Calculated properties

interstitial Rh atom in fluorinated silicate glass (SiOF) containing 7% F, net charge +1, mean of the cells; r2SCAN+rVV10 on r2SCAN geometries (remark: not checked against measurements; the glass is a bond-switching model); diffusion barrier for 10 Å of travel starting at the global-minimum site 0.59 eV
Co_i in amorphous Al2O3, net charge 0, mean of the cells; DD-PBE0 on r2SCAN geometries (remark: not checked against measurements; a learned potential made the glass; charge or spin leaves the guest in some cells; an electronic state is unsure); diffusion barrier for 10 Å of travel starting at the global-minimum site 2.19 eV
an extra Na atom in amorphous SiO2 of low density, charge +1, mean over cells; HSE06 on r2SCAN geometries (remark: not checked against measurements; the glass is a bond-switching model); diffusion barrier for 10 Å of travel starting at the global-minimum site 0.41 eV
Mo_i in amorphous Zn2SiO4, net charge +3, mean of the cells; r2SCAN+rVV10 on r2SCAN geometries (remark: not checked against measurements; a learned potential made the glass; a saddle is unconfirmed); diffusion barrier for 10 Å of travel starting at the global-minimum site 4.09 eV